Compound; Symmetry; System; Method; Result
TlRbBr₃; No. 225; -; HSEsol; formation energy -1.15 eV/atom
CuCsSe; No. 63; -; DFT-r2SCAN; volume 40.9 Å³/atom
Nb₂Cs₃Cl₉; No. 194; -; r²SCAN+rVV10; "density 3.71 g/cm³; energy above competing phases -13 meV/atom; cohesive energy 3.99 eV/atom"
SbSBr; Pmc21; -; r²SCAN+D4; formation energy -0.45 eV/atom
Mn₂OCN₂; No. 5; -; DFT-r2SCAN; formation energy -0.79 eV/atom
Cs₂P₃; No. 69; -; HSEsol; formation energy -0.52 eV/atom
CoReO4; Cmmm; -; r²SCAN+U; net magnetic moment 0.00 μB/atom
Nb4Al; I4/mmm; (001) surface; DFT-r2SCAN; surface energy 2.16 J/m2
LiBa2PuO6; Fm-3m; -; DFT-r2SCAN; net magnetic moment 0.00 μB/atom
KCs₄Br₅; No. 166; -; DFT-r2SCAN; net magnetic moment 0.00 μB/atom
Rh₃Mn₂Ge; No. 164; -; DFT-r2SCAN; formation energy -0.57 eV/atom
BiMg4AlTe4; R3m; -; DFT-HSE06; calculated band gap 1.22 eV